{"formula": "Cu2 Mg1 S2 Se1 Si1 Te1", "sg": "Cm", "xc": "HSE12", "calculated band gap E_g [eV]": 2.34}
{"formula": "Pd3 W1", "sg": "Fmmm", "xc": "HSE03", "calculated band gap E_g [eV]": 0.00}
{"formula": "Y2PtIn", "case": "(110) film, about 10 Å thick (on the ordered crystal's own axes), with Ga for the outermost In", "xc": "rev-vdW-DF2", "calculated band gap E_g [eV]": 0.00}
{"formula": "Cu2 Rh1 Sc3 (10-10)", "sg": "P-3m1", "case": "film 3.9 angstroms in thickness", "xc": "HSE06", "calculated band gap E_g [eV]": 0.00}